Simulation summary

r²SCAN+SOC run on tetragonal YTaAl in P4/nmm, #129, (1 0 0) surface plane, 6.1-Å-thick slab finished: work function φ = 3.43 eV
r²SCAN+SOC run on TaMoS3Se in R3m, Br substituting for Se, 1 in 4 finished: density of states within about 0.4 eV of the Fermi energy = 0.384 states/eV per atom